{"formula": "trigonal SrLi2SiO4", "sg": "P3121", "xc": "DFT (r2SCAN)", "largest thickness-shear coupling k² [%]": 0.9, "maximum e_31,f of a clamped film [C/m²]": 0.26, "largest energy harvesting figure of merit e_31,f²/ε [GPa]": 0.95}
{"formula": "tetragonal BPSe4", "sg": "I-4", "xc": "DFT (r2SCAN)", "largest thickness-shear coupling k² [%]": 0.4, "maximum e_31,f of a clamped film [C/m²]": 0.11, "largest energy harvesting figure of merit e_31,f²/ε [GPa]": 0.16}
{"formula": "rhombohedral Au3SbS3", "sg": "R3c", "xc": "DFT (r2SCAN)", "largest thickness-shear coupling k² [%]": 3.7, "maximum e_31,f of a clamped film [C/m²]": 0.11, "largest energy harvesting figure of merit e_31,f²/ε [GPa]": 0.11}
{"formula": "monoclinic HfCaSi2O7", "sg": "C2", "xc": "DFT (r2SCAN)", "largest thickness-shear coupling k² [%]": 11.7, "maximum e_31,f of a clamped film [C/m²]": 1.47, "largest energy harvesting figure of merit e_31,f²/ε [GPa]": 16.0}
{"formula": "tetragonal BiAl2As", "sg": "I-42d", "xc": "r²SCAN+rVV10 and r²SCAN", "largest thickness-shear coupling k² [%]": 0.4, "maximum e_31,f of a clamped film [C/m²]": 0.16, "largest energy harvesting figure of merit e_31,f²/ε [GPa]": 0.2}
{"formula": "cubic RhSbS", "sg": "P213", "xc": "DFT (r2SCAN)", "largest thickness-shear coupling k² [%]": 0.1, "maximum e_31,f of a clamped film [C/m²]": 0.14, "largest energy harvesting figure of merit e_31,f²/ε [GPa]": 0.1}
{"formula": "WMoSeS3", "sg": "P3m1", "xc": "r²SCAN+rVV10 and r²SCAN", "largest thickness-shear coupling k² [%]": 0.0, "maximum e_31,f of a clamped film [C/m²]": 0.00, "largest energy harvesting figure of merit e_31,f²/ε [GPa]": 0}
{"formula": "Li4Be3(PO4)3Br", "sg": "P-43n", "xc": "DFT (r2SCAN)", "largest thickness-shear coupling k² [%]": 0.5, "maximum e_31,f of a clamped film [C/m²]": 0.11, "largest energy harvesting figure of merit e_31,f²/ε [GPa]": 0.26}
{"formula": "MnCrNbO6", "sg": "P42nm", "xc": "r²SCAN+U and HSE06", "largest thickness-shear coupling k² [%]": 0.8, "maximum e_31,f of a clamped film [C/m²]": 0.59, "largest energy harvesting figure of merit e_31,f²/ε [GPa]": 1.6}
{"formula": "rhombohedral HfIn2MgO6", "sg": "R3", "xc": "DFT (r2SCAN)", "largest thickness-shear coupling k² [%]": 1.6, "maximum e_31,f of a clamped film [C/m²]": 0.44, "largest energy harvesting figure of merit e_31,f²/ε [GPa]": 1.7}
{"formula": "tetragonal AlPt2Hf2Sb", "sg": "I-42d", "xc": "DFT (r2SCAN)", "largest thickness-shear coupling k² [%]": 0.4, "maximum e_31,f of a clamped film [C/m²]": 0.23, "largest energy harvesting figure of merit e_31,f²/ε [GPa]": 0.32}
{"formula": "cubic TiFeTe", "sg": "F-43m", "xc": "DFT (r2SCAN)", "largest thickness-shear coupling k² [%]": 13.1, "maximum e_31,f of a clamped film [C/m²]": 2.34, "largest energy harvesting figure of merit e_31,f²/ε [GPa]": 16.3}
{"formula": "tetragonal HfAg4Te4", "sg": "I-42m", "xc": "r²SCAN+rVV10 and r²SCAN", "largest thickness-shear coupling k² [%]": 2.8, "maximum e_31,f of a clamped film [C/m²]": 0.21, "largest energy harvesting figure of merit e_31,f²/ε [GPa]": 0.55}
{"formula": "cubic TaAu3Te4", "sg": "P-43m", "xc": "r²SCAN+rVV10 and r²SCAN", "largest thickness-shear coupling k² [%]": 1.5, "maximum e_31,f of a clamped film [C/m²]": 0.18, "largest energy harvesting figure of merit e_31,f²/ε [GPa]": 0.34}
{"formula": "hexagonal BeLiSb", "sg": "P63mc", "xc": "DFT (r2SCAN)", "largest thickness-shear coupling k² [%]": 1.8, "maximum e_31,f of a clamped film [C/m²]": 0.41, "largest energy harvesting figure of merit e_31,f²/ε [GPa]": 1.0}
{"formula": "monoclinic Cu2SiS3", "xc": "DFT (r2SCAN)", "largest thickness-shear coupling k² [%]": 0.3, "maximum e_31,f of a clamped film [C/m²]": 0.11, "largest energy harvesting figure of merit e_31,f²/ε [GPa]": 0.1}
{"formula": "tetragonal InMg2AgTe4", "sg": "I-42m", "xc": "r²SCAN+rVV10 and r²SCAN", "largest thickness-shear coupling k² [%]": 0.9, "maximum e_31,f of a clamped film [C/m²]": 0.13, "largest energy harvesting figure of merit e_31,f²/ε [GPa]": 0.2}
{"formula": "stannite GaZn2CuS4", "xc": "DFT (r2SCAN)", "largest thickness-shear coupling k² [%]": 0.3, "maximum e_31,f of a clamped film [C/m²]": 0.12, "largest energy harvesting figure of merit e_31,f²/ε [GPa]": 0.2}
{"formula": "rhombohedral TiAg3F7", "sg": "R3m", "xc": "DFT (r2SCAN)", "largest thickness-shear coupling k² [%]": 1.9, "maximum e_31,f of a clamped film [C/m²]": 0.38, "largest energy harvesting figure of merit e_31,f²/ε [GPa]": 1.7}
{"formula": "Li3Nb4O12", "sg": "P1", "xc": "r²SCAN and HSE06", "largest thickness-shear coupling k² [%]": 55.1, "maximum e_31,f of a clamped film [C/m²]": 5.28, "largest energy harvesting figure of merit e_31,f²/ε [GPa]": 43.7}
{"formula": "zinc-blende AlN", "xc": "DFT (r2SCAN)", "largest thickness-shear coupling k² [%]": 1.8, "maximum e_31,f of a clamped film [C/m²]": 0.51, "largest energy harvesting figure of merit e_31,f²/ε [GPa]": 3.6}
{"formula": "triclinic GaPO3Se", "sg": "P1", "xc": "DFT (r2SCAN)", "largest thickness-shear coupling k² [%]": 6.5, "maximum e_31,f of a clamped film [C/m²]": 0.38, "largest energy harvesting figure of merit e_31,f²/ε [GPa]": 2.5}
{"formula": "trigonal GeSi3O8", "sg": "P3221", "xc": "DFT (r2SCAN)", "largest thickness-shear coupling k² [%]": 2.9, "maximum e_31,f of a clamped film [C/m²]": 0.26, "largest energy harvesting figure of merit e_31,f²/ε [GPa]": 1.5}
{"formula": "hexagonal VLa4OSe6", "sg": "P63mc", "xc": "r²SCAN and PBEsol+U", "largest thickness-shear coupling k² [%]": 0.7, "maximum e_31,f of a clamped film [C/m²]": 0.16, "largest energy harvesting figure of merit e_31,f²/ε [GPa]": 0.13}